DFT results

r²SCAN gives recoil-free γ-ray resonance absorption by iridium-193 in LaSc5Ir4 (P4/mmm, no. 123) a mean isomer shift δ with respect to metallic iridium of 1.28 mm/s.

r²SCAN gives MgPdAu2 (I-4m2, no. 119) a CIELAB lightness of 81, a CIE a* of 2, a CIE b* of 7 and a CIE 1976 a,b chroma of 7.

r²SCAN gives double perovskite Ca2LuNbO6 a Lu NQCC (absolute value) of 462 MHz, a frequency of the uppermost Lu NQR line of 94.6 MHz, a principal component of the electric field gradient at the niobium site of 2.20 ×10²¹ V/m², a Nb-site field-gradient asymmetry parameter of 1, a Nb NQCC (absolute value) of 17.0 MHz and a frequency of the uppermost Nb NQR line of 2.59 MHz.

r²SCAN gives Cr5Te4Se4 (C2/m) a nearest-neighbour Cr–Se distance of 2.56 Å and a nearest-neighbour Cr–Te distance of 2.65 Å.

r²SCAN gives Sc4GaSbN (Cmcm) an average Sc Bader charge of 1.51 e, an average Ga Bader charge of -2.10 e, an average Sb Bader charge of -1.95 e and an average N Bader charge of -2.00 e.

r²SCAN predicts that Ni2CoSb (P4/mmm) has a calculated bandgap energy of 0.00 eV.

r²SCAN predicts that Ca2Ag3Al (P63/mmc, no. 194) has a Ca 3d PDOS at EF (states/eV/Ca atom) of 0.43, an Ag 4d PDOS at EF (states/eV/Ag atom) of 0.048 and an Al 3p PDOS at EF (states/eV/Al atom) of 0.70.

r2SCAN+rVV10 gives TlSr2AcS4 (P2/m, no. 10) a me* of 0.54 m_0.

r2SCAN shifted to the HSE06 gap gives Ca2Mg(CO3)3 (P31c, no. 159) a direct absorption edge (α = 1 μm⁻¹) of 7.21 eV, a calculated E_onset − Eg of 0.52 eV, a direct absorption edge (α = 10 μm⁻¹) of 8.37 eV, a coefficient of direct absorption for 589 nm light of 0.00 per μm and an ideal solar conversion efficiency of a 0.5 micron thick PV cell without phonon-assisted absorption of 0.0 %.

r²SCAN gives MgAg4Sb (C2/m, no. 12) a CIELAB lightness of 87, a CIE a* of 1, a CIE b* of 2 and a CIE 1976 a,b chroma of 2.

r²SCAN predicts that Na3Ca2RuO6 (C2/m, no. 12) has a hole eff. mass (10° from a) of 3.0 m_0, a hole effective mass at 10° from the normal to the ab plane of 8.8 m_0 and a mh* along b of 26 m_0.

r²SCAN gives YZrPt2 (P21/m) an imaginary part of the dielectric constant due to interband transitions at 3 eV of 15 and an imaginary part of the dielectric constant due to interband transitions at 5 eV of 9.6.

r²SCAN predicts that ordered Au7Sn0.5Ge0.5 (Amm2, no. 38) has a DOS at the Fermi level (SOC included) of 0.28 per eV per atom.

r²SCAN gives La3Zn3Al2 (Cmcm, no. 63) a spectral width of the indefinite-permittivity range of 0.00 eV and an average interband ε₂ between 800 and 2500 nm of 42.

r²SCAN predicts that Ba2CaPt4Zn3 (P-4m2) has a volume per atom of 22.1 A^3/atom.

r²SCAN predicts that recoil-free γ-ray resonance absorption by iridium-193 in V2Ir2GeSi (Pm, no. 6) has a mean isomer shift δ with respect to metallic iridium of 1.62 mm/s.